HSE06 hybrid DFT gives VNbO5 (P21/c) a calculated Eg^dir of 3.51 eV.